Calculated properties

| crystal | symmetry | method | remark | highest phonon wavenumber at q = 0 (without LO–TO splitting) [1/cm] |
|---|---|---|---|---|
| Ti2N2O | No. 139 | DFT (PBE) | without LO-TO splitting | 744 |
| Pb4Ge5C | No. 160 | PET-MAD-S 1.6 (machine-learned potential) | without LO-TO splitting | 601 |